Q: What does r2SCAN+rVV10 give for the etch step (*Si)3Si• + FNO(g) → (*Si)3SiF + NO(g) (the dangling bond taking F from FNO) on Si(111):H (1 H per top Si) (cell area 1.15 nm²) (remark: other bonds change too)?
A: The ΔZPE of reaction (isolated reactants to isolated products) is 0.00 eV.

Q: What does r2SCAN+rVV10 give for the reaction SiH3CH3(g) → SiH2CH3* + H* (dissociative adsorption; SiH2CH3 goes to the Ge atom and H to the Si atom) at neighbouring atoms of two dimers in one row (bare Si and bare Ge) on 2×1 reconstruction of the clean Si(001) surface (2.36 nm² supercell) (remark: a state with two lone dangling bonds may have a lower, spin-polarized form)?
A: The ΔZPE of reaction (separated reactants → product) is 0.04 eV.